DFT results

LDA predicts that the (100) surface of Si9C [Imm2] (5.5 Å film) has a work function of 4.48 eV.

PBEsol gives Ga at the Ge position (Ga_Ge) (next to 3 Ge and 1 Si) in ordered Ge₂.₅Si₀.₅C [P3m1] (1 in 20) an a-axis lattice constant of 3.561 angstrom, a lattice constant c of 12.13 angstrom, a ⟨dNN⟩ (dopant site, 4-fold coordination) of 2.350 angstrom and an atomic volume change ΔΩ/Ω0 of -0.422 %.

SCAN predicts that the KO₃Br(11-20) surface [R3m] (6.0 Å film) has a theoretical energy band gap of 5.08 eV.

PET-OMat-S (machine-learned potential) predicts that ordered AlP₀.₂As₀.₈ [Imm2] (remark: without LO-TO splitting) has a highest Γ-point phonon frequency of 413 cm-1.

PBEsol predicts that the corundum V₂O₃(0001) surface (4.7 Å film) has an avg. NN distance rNN of 1.816 angstrom, a film thickness measured between the outermost atomic centers of 3.639 angstrom and a shortest interatomic distance of 1.782 angstrom.

PBE predicts that a neutral vacancy on the Zr sublattice (V_Zr) in ordered Hf₀.₅Zr₀.₅O₂ [Pc] (24-atom cell) has a mean outward NN displacement Δr around the defect of 0.252 angstrom and a max. displacement of host atoms of 0.832 angstrom.

PBEsol predicts that Cd₃MgS₂Se₂ [Cm] has a harmonic mean of the directional hole effective masses of 0.314 m₀, a GH of 16.26 GPa and a VRH Young's modulus of 44.44 GPa.

PBEsol gives InSb [I-4m2] (under +1.5% of biaxial strain in the (001) plane) (remark: doubtful) a lattice constant c of 6.441 angstrom.